Calculated properties

Q: What does TASK give for C_Si near the 4H-SiC(1-100)/SiO2 interface (2.0 Å into the 4H-SiC from interface 1, at a site bonded to 4 C) (remark: one site in one model; one charge is only metastable; includes a wider rearrangement of the stack; the same calculation in HSE06 missed its lab check)?
A: The (+2/+1) charge transition level above the VBM of 4H-SiC is -1.76 eV.